| compound | symmetry | system | method | remark | result |
|---|---|---|---|---|---|
| Rh2O3(II)-type ferric oxide | - | Mn_Fe defect, 1 in 16 | PBEsol | doubtful: the cell isn't fully relaxed | substitutional energy -0.89 eV |
| Y₆Al₂O(111) slab | Fm3̄m | 10.9 Å film | HISS | - | calculated E_gap 0.00 eV |